We ran the Bethe-Salpeter equation (on r2SCAN's bands) on SiPCl (Pca21) and found that its BSE-calculated electron–hole binding energy of the lowest-lying spin-singlet exciton is 0.517 eV, its E(first bright exciton) − E(S_1) is 167 meV, its total oscillator strength density of the lowest-lying bright exciton is 2.45 per nm³ and its singlet–triplet exchange splitting of the lowest exciton is 190.6 meV. When K3Nb3O6(BO3)2 (P31m) is calculated with the Bethe-Salpeter equation (on r2SCAN's bands), the BSE-calculated electron–hole binding energy of the lowest-lying spin-singlet exciton is 0.432 eV, the energy spacing from the lowest singlet exciton (S_1) to the first nondark one is 0.000 meV and the singlet–triplet exchange splitting of the lowest exciton is 12.8 meV. We ran the Bethe-Salpeter equation (on r2SCAN's bands) on Cs2HfSe2S (Cmcm) and found that its BSE-calculated electron–hole binding energy of the lowest-lying spin-singlet exciton is 0.567 eV and its singlet–triplet exchange splitting of the lowest exciton is 83.8 meV. We ran the Bethe-Salpeter equation (on r2SCAN's bands) on K3SnS3 (C2/m) and found that its BSE-calculated electron–hole binding energy of the lowest-lying spin-singlet exciton is 0.794 eV, its E(first bright exciton) − E(S_1) is 0.000 meV, its total oscillator strength density of the lowest-lying bright exciton is 1.25 per nm³, its lowest bright exciton oscillator strength for optimally polarised light is 3.8 per nm³ and its singlet–triplet exchange splitting of the lowest exciton is 500.0 meV. When CaGaF5 (C2/c) is calculated with the Bethe-Salpeter equation (on r2SCAN's bands), the BSE-calculated electron–hole binding energy of the lowest-lying spin-singlet exciton is 1.802 eV, the E(first bright exciton) − E(S_1) is 356 meV, the total oscillator strength density of the lowest-lying bright exciton is 0.98 per nm³, the lowest bright exciton oscillator strength for optimally polarised light is 3.0 per nm³ and the singlet–triplet exchange splitting of the lowest exciton is 193.9 meV. When CHPO (Pmn21) is calculated with the Bethe-Salpeter equation (on r2SCAN's bands), the BSE-calculated electron–hole binding energy of the lowest-lying spin-singlet exciton is 0.581 eV, the E(first bright exciton) − E(S_1) is 22 meV, the total oscillator strength density of the lowest-lying bright exciton is 0.30 per nm³, the lowest bright exciton oscillator strength for optimally polarised light is 0.9 per nm³ and the singlet–triplet exchange splitting of the lowest exciton is 41.4 meV. When barium tetraborate (R-3) (gap: G0W0) is calculated with the Bethe-Salpeter equation (on r2SCAN's bands), the BSE-calculated electron–hole binding energy of the lowest-lying spin-singlet exciton is 0.855 eV, the E(first bright exciton) − E(S_1) is 468 meV, the energy spacing from the lowest singlet exciton (S_1) to the first nondark one is 0.000 meV, the total oscillator strength density of the lowest-lying bright exciton is 0.49 per nm³, the lowest bright exciton oscillator strength for optimally polarised light is 0.7 per nm³ and the singlet–triplet exchange splitting of the lowest exciton is 44.3 meV. We ran the Bethe-Salpeter equation (on r2SCAN's bands) on Mg5Zn3Ta4O18 (P3) (gap: G0W0) and found that its BSE-calculated electron–hole binding energy of the lowest-lying spin-singlet exciton is 0.779 eV and its singlet–triplet exchange splitting of the lowest exciton is 278.6 meV. When Li2ZnO2 (P-4m2) is calculated with the Bethe-Salpeter equation (on r2SCAN's bands), the BSE-calculated electron–hole binding energy of the lowest-lying spin-singlet exciton is 0.571 eV, the E(first bright exciton) − E(S_1) is 0.000 meV, the total oscillator strength density of the lowest-lying bright exciton is 2.59 per nm³, the lowest bright exciton oscillator strength for optimally polarised light is 3.9 per nm³ and the singlet–triplet exchange splitting of the lowest exciton is 122.4 meV. When Sb2O2(SO4) (C2/c) is calculated with the Bethe-Salpeter equation (on r2SCAN's bands), the BSE-calculated electron–hole binding energy of the lowest-lying spin-singlet exciton is 0.903 eV, the E(first bright exciton) − E(S_1) is 184 meV, the energy spacing from the lowest singlet exciton (S_1) to the first nondark one is 184 meV, the total oscillator strength density of the lowest-lying bright exciton is 3.76 per nm³, the lowest bright exciton oscillator strength for optimally polarised light is 11.3 per nm³ and the singlet–triplet exchange splitting of the lowest exciton is 612.0 meV. We ran the Bethe-Salpeter equation (on r2SCAN's bands) on NaCa(CN2)(N3) (P2/m) and found that its BSE-calculated electron–hole binding energy of the lowest-lying spin-singlet exciton is 1.869 eV, its E(first bright exciton) − E(S_1) is 1039 meV, its total oscillator strength density of the lowest-lying bright exciton is 0.39 per nm³, its lowest bright exciton oscillator strength for optimally polarised light is 1.2 per nm³ and its singlet–triplet exchange splitting of the lowest exciton is 1068.8 meV. When Ba2AuBO3 (P-3m1) is calculated with the Bethe-Salpeter equation (on r2SCAN's bands), the BSE-calculated electron–hole binding energy of the lowest-lying spin-singlet exciton is 0.854 eV, the E(first bright exciton) − E(S_1) is 228 meV, the energy spacing from the lowest singlet exciton (S_1) to the first nondark one is 228 meV, the total oscillator strength density of the lowest-lying bright exciton is 2.02 per nm³, the lowest bright exciton oscillator strength for optimally polarised light is 3.0 per nm³ and the singlet–triplet exchange splitting of the lowest exciton is 360.2 meV. We ran the Bethe-Salpeter equation (on r2SCAN's bands) on KCN4 (C2/m) and found that its BSE-calculated electron–hole binding energy of the lowest-lying spin-singlet exciton is 2.179 eV, its E(first bright exciton) − E(S_1) is 284 meV, its total oscillator strength density of the lowest-lying bright exciton is 0.14 per nm³, its lowest bright exciton oscillator strength for optimally polarised light is 0.4 per nm³ and its singlet–triplet exchange splitting of the lowest exciton is 1205.1 meV. When PdGeS3 (C2/m) is calculated with the Bethe-Salpeter equation (on r2SCAN's bands), the BSE-calculated electron–hole binding energy of the lowest-lying spin-singlet exciton is 0.279 eV.